1. KBaBiUO7 (011) (Ama2, no. 40): r²SCAN (remark: may be polar) surface formation energy 0.76 J/m2
2. Ta3N (101) (Immm, no. 71): r2SCAN+rVV10 surface formation energy 2.94 J/m2
3. Cu5S2Cl3 (011) (C2, no. 5): GGA-PBEsol surface formation energy 0.24 J/m2
4. Cs2(NO3)Br (010) (Pnma, no. 62): r2SCAN+rVV10 (remark: perhaps lowered by a distortion) surface formation energy 0.27 J/m2
5. K4Zn7Sn6Sb10 (02-21) (R3c, no. 161): r²SCAN surface formation energy 0.40 J/m2
6. Al2Zr2GeO6(BO3)2 (011) (C2, no. 5): r²SCAN surface formation energy 1.36 J/m2
7. CaPt2Al2 (I4/mmm), (105) surface: r²SCAN surface formation energy 1.29 J/m2
8. TiTa4N6 (P6322), (10-12) surface: r²SCAN surface formation energy 2.30 J/m2
9. Tb3Au5Zn6 (Immm), (012) surface: r²SCAN surface formation energy 1.16 J/m2
10. half-Heusler TaIrGe (311): r²SCAN (remark: may be polar) surface formation energy 2.78 J/m2
11. ordered BaLaHf0.5Ti1.5O5N (102) (P1, no. 1): r²SCAN surface formation energy 1.27 J/m2
12. Sc2Cd2O (P4/nmm), (001) surface: r2SCAN+rVV10 surface formation energy 1.28 J/m2
13. ordered AgGeSbSe2.5S0.5 (101) (Pc, no. 7): r²SCAN surface formation energy 0.26 J/m2
14. WNiB2 (001) (Pnma, no. 62), treated as non-magnetic: r²SCAN surface formation energy 2.50 J/m2
15. LiMoOCl2F3 (001) (P-1, no. 2): r2SCAN+rVV10 surface formation energy 0.13 J/m2
16. CrHfSbO6 (010) (Pnc2, no. 30): r2SCAN+U surface formation energy 1.90 J/m2
17. Cu2Be13Te14 (101) (P222_1, no. 17): r2SCAN+rVV10 surface formation energy 0.58 J/m2
18. FeCo4Ni2CuB4 (Pm), (001) surface: r²SCAN surface formation energy 2.70 J/m2
19. Zn4Si8O17(BO3)2 (101) (P1, no. 1): r²SCAN surface formation energy 1.00 J/m2
20. ScMoN2 (P63/mmc), (20-21) surface: r²SCAN surface formation energy 1.24 J/m2
21. TiMoB4 (102) (Immm, no. 71): r²SCAN surface formation energy 2.20 J/m2
22. Ni2Cr2Ge2O9 (11-23) (P-3c1, no. 165): r2SCAN+U surface formation energy 1.72 J/m2
23. MgAlB4 (221) (Cmmm, no. 65): r²SCAN surface formation energy 1.80 J/m2
24. ordered TlAgHg0.5Zn1.5As2Se6 (101) (C2, no. 5): r²SCAN surface formation energy 0.35 J/m2
25. Sn4Bi3 (411) (I-43d, no. 220): r2SCAN+rVV10 surface formation energy 0.46 J/m2
26. AlCl3 (11-23) (R-3c, no. 167): r²SCAN surface formation energy 0.11 J/m2
27. NbO-type MoN (100): r²SCAN surface formation energy 1.79 J/m2
28. C40 WAl2 (11-20): r²SCAN (remark: perhaps lowered by a distortion) surface formation energy 1.84 J/m2
29. ordered HgGe0.5Si0.5P2 (100) (I-4, no. 82): r²SCAN surface formation energy 0.76 J/m2
30. stannite Cu2ZnSiTe4 (I-42m), (101) surface: r²SCAN surface formation energy 0.42 J/m2
31. Ca4LaBiTa2O12 (P1), (1-12) surface: r²SCAN surface formation energy 1.18 J/m2
32. PbSn3O8 (11-20) (R-3, no. 148): r2SCAN+rVV10 surface formation energy 1.68 J/m2